We ran PBEsol on the C_F defect in F1 Ta2 (space group Fmmm, #69) (1 in 12) and found that its ΔE_sub is 5.15 eV.
We ran PBEsol on the La_Lu defect in Al8 Co1 Lu2 (space group Cmmm, #65) (1 in 6) and found that its ΔE_sub is 0.66 eV.
When Sb substituting for Ge (site 2 of 7) in SiGe (space group Cm) (1 in 21) is calculated with PW91 (remark: doubtful: it includes the strain energy of another functional's geometry), the ΔE_sub is 1.03 eV.
When the O_N defect (site 2 of 4) in ordered Ga₂.₅Al₀.₅N₂As (space group P3m1, #156) (1 in 12) is calculated with BLYP+D3 (remark: doubtful: it includes the strain energy of another functional's geometry), the ΔE_sub is -1.22 eV.